Computed values

Formula	Symmetry	Method	Calculated band gap [eV]
Mg4(BH4)(BO3)2F	C2/c	r²SCAN+rVV10	5.30